DFT (PBE) gives a 2D sheet of NbScSe6 a formation energy per atom of -0.84 eV per atom.

DFT (PBEsol) predicts that AgW2 (Cmmm, #65) (remark: doubtful: it includes the strain energy of another functional's geometry) has a formation energy per atom of 0.54 eV per atom.

In experiments on ZrC (Fm-3m), the formation enthalpy is -44 kcal/mol, or -0.954 eV/atom (NaCl type, 298 K). optB86b-vdW gives rock-salt ZrC (Fm-3m) a formation energy per atom of -0.99 eV per atom.

r2SCAN meta-GGA predicts that LaRh6Sn4Y (P6/mmm, #191) (remark: doubtful: it includes the strain energy of another functional's geometry) has a formation energy per atom of -0.67 eV per atom.

DFT-LDA predicts that GaIn2O6Sc (R3, #146) has a formation energy per atom of -2.38 eV per atom.

SevenNet-0 (machine-learned potential) gives Ge3HfF10 (Pmmm) a formation energy per atom of -2.40 eV per atom.

PET-MAD-S 1.6 (machine-learned potential) gives K4AgAuP2 (C2/m) (C2/m order with 33% unlike pairs) a formation energy per atom of -0.54 eV per atom.

PET-MAD-S 1.6+D3(BJ) (machine-learned potential) gives Al2GaInN6Sc2 (C2, #5) a formation energy per atom of -1.23 eV per atom.

DFT (PBE) predicts that SnSiGe2 (P3m1) (P3m1 order with 17% unlike pairs) has a formation energy per atom of 0.09 eV per atom.

DFT-LDA gives Sc3NiBC3 (Cm) (remark: doubtful: it includes the strain energy of another functional's geometry) a formation energy per atom of -0.50 eV per atom.

Measurements on O3Sc2 (Ia-3) find a formation enthalpy of -1910.6 kJ/mol. RPBE gives O3Sc2 (R-3c, #167) (remark: doubtful: it includes the strain energy of another functional's geometry) a formation energy per atom of -3.33 eV per atom.

MACE-MPA-0 (machine-learned potential) gives HfO6Pb2Sn (P4mm, #99) a formation energy per atom of -2.13 eV per atom.